DFT results

BN (F-43m), pair made of a substitutional Si impurity at the B site and the N vacancy, charge -1, spin 1/2, about C1 symmetry, nucleus: B with 4 N at 1.54 to 1.57 Å, 2.48 Å from the atom with the most spin
functional: PBEsol on HSE06 geometries
isotropic hyperfine parameter a for ¹¹B: 11.8 MHz
dipolar hyperfine coupling T of ¹¹B (A∥ = a_iso + 2T): 1.79 MHz
e²qQ/h for ¹¹B: -0.14 MHz
site spin magnetisation (Voronoi-cell integration): 0.015 electrons